Computed values

## CSiZr₂ in R-3m
DFT-PBEsol results
density of states within about 0.2 eV of the Fermi energy: 0.346 states/eV per atom
mean Fermi velocity ⟨vF⟩: 5.679 10⁵ m/s

## gallium(II) selenide (GaSe), sheet, uniaxially strained by -1% along a shortest lattice vector
DFT-PBE results
electron affinity: 3.9 eV

## AuInTe₂ in P3m1
PET-OMat-S (machine-learned potential) results
ΔEf: -0.2 eV atom⁻¹

## HfO₉Sr₃Ti₂ in P4/mmm, under an applied pressure of 12 GPa
DFT-PBE results
effective mass of electrons: 0.61 m_e

## BiSbSnTe₄, sheet, under an in-plane biaxial strain of -1.5%
PW91 results
calculated electronic band gap: 0.8 eV

## Br₃Li₆N in C2/m
DFT-PBE results
d_min(Li–any atom): 1.924 Å

## ordered Ta₀.₅Nb₀.₅Te₄ in P422
PET-OMat-S (machine-learned potential) results
volume per atom: 30 Å3/atom

## LaScAl2O6 in R32
DFT-PBE results
ρ_calc: 5.251 g/cm3
nearest-neighbor distance averaged over all atoms: 1.979 Å
lattice constant a: 5.301 Å
unit-cell parameter c: 13.01 Å
Sc-site bond length averaged over the 3 nearest neighbours: 2.106 Å

## lanthanum hexaboride (LaB₆) in Pm-3m, under an applied pressure of 8 GPa
MACE-MPA-0 (machine-learned potential) results
min. optical phonon freq. at Γ (imag. as negative): 181.1 cm-1

## Ga₃N₂P₂Sb in Pm, under an applied pressure of 20 GPa
r²SCAN+rVV10 results
density of states within about 0.2 eV of the Fermi energy: 0.249 states/eV per atom

## AgCuIn in P3m1
DFT (LDA) results
ΔEf: 0.1 eV atom⁻¹

## TiGeO4 in F-43m
MACE-MPA-0 (machine-learned potential) results
volume per atom: 23 Å3/atom